Calculated properties

Within r²SCAN, MgBe$_{2}$Se$_{3}$ in Cc is found to have an elastic constant (C46) of -10.7 GPa.

Ti$_{3}$Zn$_{2}$Al$_{4}$ in C2/m was studied in r²SCAN, where its elastic constant (C46) equals 7.9 GPa.

Within r²SCAN, Ca$_{2}$SnO$_{4}$ in Pbam is found to have an elastic constant (C44) of 84.3 GPa, an elastic constant (C55) of 51.4 GPa and an elastic constant (C66) of 75.7 GPa.

Ir3ZnB2 in Pmma was studied in r²SCAN, where its elastic constant (C11) equals 592 GPa, its elastic constant (C12) equals 135 GPa, its elastic constant (C13) equals 132 GPa, its elastic constant (C22) equals 416 GPa, its elastic constant (C23) equals 201 GPa and its elastic constant (C33) equals 320 GPa.